Simulation summary

H2F3⁻ attack on Si(OSiH3)3–H (molecular model of native silicon oxide) in water with rupture of the Si–H bond, 3 additional explicit water molecules, 1 M etchant, associative mechanism
functional: ωB97M-V/SMD//B3LYP-D4
remark: this method missed its lab check; B3LYP-D4 and ωB97M-V disagree, so the saddle may be misplaced
activation free energy at 25 °C (largest rise from the reactants or any earlier minimum): 76.6 kJ/mol
log10 of the Eyring rate constant per bond (s⁻¹) at 25 °C and 1 M etchant: -0.6
decimal logarithm of the second-order Eyring rate coefficient per bond in dm³ mol⁻¹ s⁻¹ at 25 °C and infinite dilution: -0.6

the aqueous cleavage of the Ta-O bond of TaO(OH)2-OTaO(OH)2 (a cluster model of Ta2O5) by HCl, 3 further explicit waters, etchant at 1 mol/L, its parts already together, an alternative to the lowest path found, a path on which the metal first binds the new group
functional: r2SCAN-D4/SMD//B3LYP-D4
remark: this method missed its lab check; rough, as a constrained structure stands in for a saddle; the metal has fewer neighbors than in many solids, so may react far more easily than its film; the metal may hold too few waters; ωB97M-V's barriers on metals are below measured ones; forms with a further bridge, which can be much lower, were left out
activation free energy at 25 °C (largest rise from the reactants or any earlier minimum): 39.7 kJ/mol

reaction of HCl with MoO2(OH)–OMoO2OH (model compound for MoO3) that cleaves the Mo–O linkage in aqueous solution, +3 explicit H2O, [preassociated etchant] = 1 M, direct path, no adduct, not the lowest found
functional: ωB97M-V/C-PCM//B3LYP-D4
remark: this method missed its lab check; the metal has fewer neighbors than in many solids, so may react far more easily than its film; the metal may hold too few waters; ωB97M-V's barriers on metals are below measured ones; forms with a further bridge, which can be much lower, were left out
activation free energy at 25 °C (largest rise from the reactants or any earlier minimum): 131.4 kJ/mol

Si-Si bond cleavage in Si(SiH3)2(OH)-SiH3 (a cluster model of silicon) by HF2⁻ in aqueous solution, no further explicit waters, etchant at 1 mol/L, associative path
functional: LC-ωPBE-D3(BJ)/SMD//B3LYP-D4
remark: this method missed its lab check; with so few waters the separated reactants lie too high, so the etchant seems too reactive
activation free energy at 25 °C (largest rise from the reactants or any earlier minimum): 86.5 kJ/mol
log10 of the Eyring rate constant per bond (s⁻¹) at 25 °C and 1 M etchant: -2.4

the aqueous cleavage of the Si-Si bond of Si(SiH3)(OH)F-SiH3 (a cluster model of silicon) by HF2⁻, 3 further explicit waters, etchant at 1 mol/L, an alternative to the lowest path found, associative path
functional: ωB97M-V/C-PCM//B3LYP-D4
remark: this method missed its lab check
activation free energy at 25 °C (largest rise from the reactants or any earlier minimum): 51.7 kJ/mol

aqueous SiH(SiH3)2-H + OH⁻ reaction (Si-H cleavage, Si cluster model), 4 additional explicit water molecules, 1 M etchant, associative pathway, not the lowest path found
functional: PBE0-D3(BJ)/SMD//B3LYP-D4
remark: this method missed its lab check
activation free energy at 25 °C (largest rise from the reactants or any earlier minimum): 70.3 kJ/mol

water-induced Ge–Si bond scission in aqueous Ge(SiH3)F2-SiH3 (a molecular model of SiGe), in neat water with 3 additional explicit waters, direct route without adduct formation
functional: PBE0-D3(BJ)/SMD//B3LYP-D4
remark: this method missed its lab check; ωB97M-V's barriers for Ge and SiGe are far above those from measured etch rates
activation free energy at 25 °C (largest rise from the reactants or any earlier minimum): 153.2 kJ/mol
log10 k (Eyring, per bond, k in s⁻¹, 25 °C, pure water): -14.0

water-induced In–N bond scission in aqueous In(OH)2(H2O)-NH2 (a molecular model of InN), hydrolysis in pure water, 3 additional explicit water molecules
functional: r2SCAN-D4/SMD//B3LYP-D4
remark: this method missed its lab check; the metal has fewer neighbors than in many solids, so may react far more easily than its film; the metal may hold too few waters; ωB97M-V's barriers on metals are below measured ones
activation free energy at 25 °C (largest rise from the reactants or any earlier minimum): 41.0 kJ/mol
log10 k (Eyring, per bond, k in s⁻¹, 25 °C, pure water): 5.6

water-induced Si–O bond scission in aqueous SiF3-OSiF3 (a molecular model of SiO2), associative reaction in pure water with 3 more waters included explicitly, alternative to the lowest route found
functional: ωB97M-V/C-PCM//B3LYP-D4
remark: this method missed its lab check; rough, as a constrained structure stands in for a saddle
activation free energy at 25 °C (largest rise from the reactants or any earlier minimum): 33.4 kJ/mol

cleavage of the In–O bond of the indium silicate cluster model In(OH)2(H2O)-OSi(OH)3 by OH⁻ in water, 3 additional explicit water molecules, 1 M etchant, hydrolysis
functional: LC-ωPBE-D3(BJ)/SMD//B3LYP-D4
remark: this method missed its lab check; the metal has fewer neighbors than in many solids, so may react far more easily than its film; the metal may hold too few waters; ωB97M-V's barriers on metals are below measured ones; forms with a further bridge, which can be much lower, were left out
activation free energy at 25 °C (largest rise from the reactants or any earlier minimum): 20.3 kJ/mol
log10 of the Eyring rate constant per bond (s⁻¹) at 25 °C and 1 M etchant: 9.2

the aqueous cleavage of the Si-N bond of Si(OH)3-N(SiH3)2 (a cluster model of silicon nitride) by water (helped by H2PO4⁻), 3 further explicit waters, etchant at 1 mol/L, associative path
functional: ωB97M-V/C-PCM//B3LYP-D4
remark: this method missed its lab check; ωB97M-V's Si-N barriers are far below those from measured etch rates
activation free energy at 25 °C (largest rise from the reactants or any earlier minimum): 85.2 kJ/mol
log10 of the Eyring rate constant per bond (s⁻¹) at 25 °C and 1 M etchant: -2.1

Si–Si cleavage through HF-assisted water attack on Si(SiH3)(OH)2-SiH3 (a molecular model of silicon) in aqueous solution, with 3 extra water molecules treated explicitly, 1 mol L⁻¹ etchant, direct pathway involving no adduct
functional: LC-ωPBE-D3(BJ)/SMD//B3LYP-D4
remark: this method missed its lab check
activation free energy at 25 °C (largest rise from the reactants or any earlier minimum): 113.3 kJ/mol
log10 of the Eyring rate constant per bond (s⁻¹) at 25 °C and 1 M etchant: -7.1

aqueous cleavage of the Si-Si bond of SiH3-SiH3 (a cluster model of silicon) by HF with HCl, direct mechanism with no adduct intermediate, 3 additional explicit waters, preformed etchant complex at 1 mol/L
functional: r2SCAN-D4/SMD//B3LYP-D4
remark: this method missed its lab check
activation free energy at 25 °C (largest rise from the reactants or any earlier minimum): 114.3 kJ/mol
log10 of the Eyring rate constant per bond (s⁻¹) at 25 °C and 1 M preassociated etchant: -7.2

aqueous-phase attack of the H2PO4⁻ ion that cleaves the Si–N bond of Si(NHSiH3)2(OH)-NHSiH3 (a cluster representing silicon nitride), 3 additional explicit water molecules, 1 M etchant, associative mechanism
functional: LC-ωPBE-D3(BJ)/SMD//B3LYP-D4
remark: this method missed its lab check; ωB97M-V's Si-N barriers are far below those from measured etch rates
activation free energy at 25 °C (largest rise from the reactants or any earlier minimum): 50.3 kJ/mol
log10 of the Eyring rate constant per bond (s⁻¹) at 25 °C and 1 M etchant: 4.0

Si–Si bond scission in Si(SiH3)2(OH)-SiH3 (Si cluster model) by aqueous F⁻ in the presence of NH4⁺, +3 explicit H2O, [preassociated etchant] = 1 M, direct path, no adduct, not the lowest found
functional: ωB97M-V/C-PCM//B3LYP-D4
remark: this method missed its lab check; rough, as a constrained structure stands in for a saddle
activation free energy at 25 °C (largest rise from the reactants or any earlier minimum): 79.5 kJ/mol

the aqueous cleavage of the Si-O bond of SiF3-OGe(OH)3 (a cluster model of SiGe's oxide) by HF, 3 further explicit waters, etchant at 1 mol/L, associative path
functional: ωB97M-V/C-PCM//B3LYP-D4
remark: this method missed its lab check
activation free energy at 25 °C (largest rise from the reactants or any earlier minimum): 42.5 kJ/mol
log10 of the Eyring rate constant per bond (s⁻¹) at 25 °C and 1 M etchant: 5.3